Calculated properties

Task: estimate the HSE06 result for wurtzite MgTe.
Answer: calculated minimum direct energy gap 3.244 eV
As measured, it has a band gap of 3.49 eV (β, wurtzite, direct).

Task: estimate the HSE06+D3(BJ) result for In2AlAs2Sb in Imm2.
Answer: calculated minimum direct energy gap 0.724 eV

Task: estimate the PW91 result for the (001) surface of LiAlO2 in P41212 (6.3 Å film).
Answer: calculated minimum direct energy gap 3.930 eV

Task: estimate the HSE06@PBE result for a sheet of Li2TeO3 in C2/c (2 layers).
Answer: calculated minimum direct energy gap 4.901 eV

Task: estimate the PBE result for the (110) surface plane of zincblende Si₀.₅Ge₀.₅ in F4̄3m (9.9-Å-thick slab passivated with hydrogen).
Answer: calculated minimum direct energy gap 1.112 eV

Task: estimate the HSE06@PBE result for Ge₂SiN₄ in P2₁/m.
Answer: calculated minimum direct energy gap 4.584 eV

Q: What does PBE give for the (010) surface of Ga3AlP2As2 in Cm (8.0 Å film)?
A: The calculated minimum direct energy gap is 1.593 eV.

Task: estimate the HSE06@PBE result for the (010) surface plane of InI in Cmcm (thickness t = 6.2 Å).
Answer: calculated minimum direct energy gap 2.772 eV